Simulation summary

We ran r2SCAN+rVV10 on the reaction Si(nPr)Cl3 → SiC3H7Cl* + Cl* + Cl* (in which further bonds part too; Si(nPr)Cl3 = trichloro(propyl)silane) on bare Ru(0001) (1.01 nm² cell) and found that its d_TS(Si–Cl) of the bond cleaved in the reaction is 2.14 Å, its lower bound on the saddle-point imaginary frequency is 145 cm-1 and its ZPE contribution to the energy of the transition state measured from the separated reactants is -0.06 eV.
When the reaction of [TiOCl₂(H₂O)₃] with H⁺ and Cl⁻ in water to give [TiCl₃(OH)(H₂O)₂] and H₂O is calculated with LC-ωPBE-D3(BJ)/SMD//B3LYP-D4 with no outer waters and a literature proton hydration energy (remark: not checked against measurements, and ωB97M-V/SMD's mean absolute error on binding constants is 8.1 log units; a structure keeps a stray imaginary mode), the log K_eq at 25 °C is 3.6.
We ran r2SCAN-D4/SMD//B3LYP-D4 with no outer waters on the aqueous conversion of [Sb(C4H4O6)(OH)(H2O)] (seesaw, singlet, ligand bound by 1 alcohol O and 1 carboxyl O, protonated at alcohol O and carboxyl O) to [Sb(C4H4O6)(OH)] (trigonal pyramidal, singlet, ligand bound by 1 alcohol O and 1 carboxyl O, protonated at alcohol O and carboxyl O) (balanced by liquid water; ligand, in any protonation state: L-tartrate) (remark: not checked against measurements) and found that its standard free energy change ΔG° at 25 °C is 1.7 kJ mol⁻¹.
We ran RPBE + dilute-defect thermodynamics with r2SCAN vibrations on antisite aluminum on the molybdenum sublattice in Al₅Mo in R3̄c (remark: not checked against measurements) and found that its lg c_d at thermal equilibrium, 400 °C, stoichiometric material, c_d per lattice site is -6.2, its log10 of the equilibrium defect concentration per lattice site at 400 °C with 0.2 at.% excess Al is -2.7 and its log10 of the equilibrium defect concentration per lattice site at 400 °C with 0.2 at.% excess Mo is -18.0.
When the reaction La* + 3 F* + 3 HI(g) → La vacancy + LaI3(g) + 3 HF(g) at a top La atom (originally bonded to 9 F) on LaF3(0001) (1.33 nm² cell) is calculated with RPBE//r2SCAN+rVV10 (remark: r2SCAN+rVV10 missed its lab check on which materials etch), the overall reaction energy per atom removed is 3.52 eV.
When an O atom (bonded to 2 In, 1 Ga and 1 Zn at 1.89 to 2.48 Å) in a-InGaZnO (In:Ga:Zn = 1:3:6) (pristine structure from quench run 4) is calculated with r2SCAN with semicore states (remark: such values missed their lab check; a learned potential made the glass), the ¹⁷O quadrupole coupling C_Q (eQV_zz/h) is -2.37 MHz.
When the SiICH₃* → CH₃* + SiI* step on the Si-terminated PtSi(011) surface, indexed with b < a < c is calculated with RPBE//rev-vdW-DF2 (remark: not checked against measurements), the surface reaction energy ΔE, each adsorbate in its own cell is -0.48 eV.
We ran PBEsol on r2SCAN geometries on a recoiling Si atom in Si in Fd-3m (bonded to 4 Si, 144-atom cell at 0 K, kicked along [-1 0.03 0.54], 40° from pointing at a bonded neighbour, on a line that passes 1.1 Å from the Si atom 3.7 Å ahead, one trajectory after a recoil of 24.8 eV) (remark: not checked against measurements) and found that its trajectory's peak potential energy above that of the defect-free crystal is 17.31 eV.
We ran optB88-vdW//r2SCAN+rVV10 on (cyclopentadienyl)tris(dimethylamido)hafnium adsorbed on a full inhibitor layer of octylphosphonic acid (bound by OctPO3H2 → PC8H18O3* + ½ H2; 5.4 per nm²), less one molecule per cell, on bare W(110) surface (A = 1.48 nm² per cell) (remark: not checked against measurements; the reference layer relaxed to a lower form) and found that its molecular adsorption energy, E(surface + molecule) − E(surface) − E(molecule) is -0.91 eV.
We ran LAK on r2SCAN geometries on an O atom (bonded to 2 Ga and 1 Zn; to 1 In and 2 Zn without the defect; 3.52 Å from the defect) at interstitial H (charge -1; as a hydroxyl; nearest metals Ga at 2.3 Å, In at 2.4 Å, Ga at 2.6 Å, Zn at 2.6 Å and In at 2.6 Å) in amorphous In-Ga-Zn oxide (In:Ga:Zn = 1:2:1) (remark: such values missed their lab check; a learned potential made the glass; metals trap two of the electrons, and in HSE06 such forms are almost never as stable as charge +1; includes a lasting rearrangement of the glass) and found that its ¹⁷O quadrupole coupling C_Q (eQV_zz/h) is 4.93 MHz.
When an O atom (bonded to 2 In, 1 Ga and 1 Zn; 3.88 Å from the defect) at interstitial H (charge +1; as a hydroxyl; nearest metals In at 2.7 Å, In at 2.8 Å, Zn at 2.9 Å, In at 3.2 Å and In at 3.6 Å) in amorphous InGaZnO4 of low density (4.75 g/cm³) is calculated with r²SCAN (remark: such values missed their lab check; a learned potential made the glass; includes a lasting rearrangement of the glass), the ¹⁷O quadrupole coupling C_Q (eQV_zz/h) is -3.08 MHz and the quadrupole asymmetry parameter η is 0.61.
We ran GGA-PBEsol on the 180° polarization domain wall on the (010) plane of orthorhombic Hf₀.₅Zr₀.₅O₂ (space group No. 29, Pca2_1) (with the tetragonal pattern kept and the polar layers shifted by half a cell, cations ordered in planes that alternate along c, at +2% biaxial strain across the polar axis) (remark: not checked against measurements) and found that its domain wall formation energy (DWE) is 259 mJ/m², its barrier for rigid one-step wall motion, O staying in its cation tetrahedron is 15.4 mJ/m² and its polarization discontinuity across the wall, O retained in its cation tetrahedron is 93.8 μC cm⁻².